Simulation summary

optB88-vdW//rev-vdW-DF2 predicts that HCOOH* → HCO* + OH* on N(CH3)2-precovered Mo(110) (2.7 N(CH3)2/nm²) (periodic surface cell of 1.12 square nanometres) (remark: the same calculation in rev-vdW-DF2 missed its lab check on clean surfaces' barriers) has an E_TS − E_IS, with the adsorbed reactant as initial state of 0.14 eV, a reverse reaction barrier with respect to separately adsorbed products of 1.74 eV and a change in transition-state energy from the clean surface, with both energies relative to the gas of 0.03 eV. r2SCAN+rVV10//rev-vdW-DF2 gives CH3NCH2* → CH3NCH* + H* on the Al-terminated D0₂₃ ZrAl3(110) surface (remark: the same calculation in rev-vdW-DF2 missed its lab check) an E_TS − E_IS, with the adsorbed reactant as initial state of 0.71 eV and an energy of the activated complex relative to the reactant in the gas phase of -0.97 eV. RPBE//rev-vdW-DF2 predicts that the reaction Ru(MeCp)2* → Ru(MeCp)* + (MeCp)* on Ru(0001) precovered with 1.3 (MeCp) per nm² (periodic surface cell of 1.59 square nanometres) (remark: DFT didn't follow the whole path; the reactant is unbound in this method, so this means little) has an E_TS − E_IS, with the adsorbed reactant as initial state of 1.62 eV. r2SCAN+rVV10//rev-vdW-DF2 gives dissociation of adsorbed cyclo[C(CHCH2)CHCHCHCH] into cyclo[C(CHCH)CHCHCHCH]* and H* on Al/Ru-terminated RuAl(110) (remark: the same calculation in rev-vdW-DF2 missed its lab check; the slab's lower magnetic state isn't used) an E_TS − E_IS, with the adsorbed reactant as initial state of 0.25 eV. rev-vdW-DF2 gives CH3I* → CH3* + I* on Co/Si-terminated CoSi2(110) (remark: this method missed its lab check) an E_TS − E_IS, with the adsorbed reactant as initial state of 0.86 eV and an energy of the activated complex relative to the reactant in the gas phase of 0.04 eV. r2SCAN+rVV10//rev-vdW-DF2 gives bond cleavage in HCOOH* yielding COOH* and H* on the (111) facet of Rh after preadsorption of 1.9 C5H4Et per nm² (periodic surface cell of 1.57 square nanometres) (remark: the same calculation in rev-vdW-DF2 missed its lab check on clean surfaces' barriers; the slab's lower magnetic state isn't used) an E_TS − E_IS, with the adsorbed reactant as initial state of 0.40 eV and a reverse reaction barrier with respect to separately adsorbed products of 1.24 eV. rev-vdW-DF2 predicts that the reaction CH2CCHC(CH2)O* → CH2C(O)CHCCH* + H* on Al-terminated NiAl(100) (remark: this method missed its lab check) has an E_TS − E_IS, with the adsorbed reactant as initial state of 0.63 eV. RPBE//rev-vdW-DF2 gives the decomposition of adsorbed AlH(CH3)2 to adsorbed Al(CH3)2 and adsorbed H on aluminum-terminated θ-CuAl2(001) with 9.6 preadsorbed chlorine atoms per square nanometer (periodic surface cell of 1.46 square nanometres) (remark: the surface itself rearranges; the layer rearranges into a higher form than its reference, and a lower one may exist; the layer has a lower arrangement that the search missed; may include a further rebuilding of the surface) an E_TS − E_IS, with the adsorbed reactant as initial state of 0.24 eV. rev-vdW-DF2 gives PH* → H* + P*, MoSi2(110) (tetragonal polymorph), Mo/Si-terminated (remark: this method missed its lab check; the saddle is mainly another motion than the bond's breaking) an E_TS − E_IS, with the adsorbed reactant as initial state of 0.19 eV. r2SCAN+rVV10//rev-vdW-DF2 predicts that the elementary step SiIN(C(CH3)(NCH(CH3)2))(CH(CH3)2)(ads) → SiN(C(CH3)(NCH(CH3)2))(CH(CH3)2)(ads) + I(ads) on NiSi(010) with Ni/Si termination, indexed with axes b < a < c (remark: the same calculation in rev-vdW-DF2 missed its lab check) has an E_TS − E_IS, with the adsorbed reactant as initial state of 0.13 eV. r2SCAN+rVV10//rev-vdW-DF2 predicts that the elementary step Ir(CH2CHCH2)3* → Ir(CH2CHCH2)2(CH2CHCH)* + H* on CH2CHCH2-covered Ir(111) with 1.9 preadsorbed CH2CHCH2 per nm² (periodic surface cell of 1.61 square nanometres) (remark: the same calculation in rev-vdW-DF2 missed its lab check on clean surfaces' barriers) has an E_TS − E_IS, with the adsorbed reactant as initial state of 0.78 eV. RPBE//rev-vdW-DF2 predicts that the reaction Sc(MeCp)3* → Sc(MeCp)2* + (MeCp)* on Al/Sc-terminated Al3Sc(111) precovered with 15.3 Al per nm² (periodic surface cell of 2.03 square nanometres) (remark: the surface itself rearranges; the barrier may be too high, as the path starts above the reactants' lowest state; only an estimate, as no saddle converged) has an E_TS − E_IS, with the adsorbed reactant as initial state of 1.52 eV. r2SCAN+rVV10//rev-vdW-DF2 gives cyclo[CH2CH2CH2CH2CH2CH2]* → cyclo[CH2CH2CH2CH2CH2CH]* + H* on the Si-terminated C49-TiSi2(021) surface (a < c < b setting) (remark: the same calculation in rev-vdW-DF2 missed its lab check) an E_TS − E_IS, with the adsorbed reactant as initial state of 1.38 eV and an energy of the activated complex relative to the reactant in the gas phase of 0.99 eV.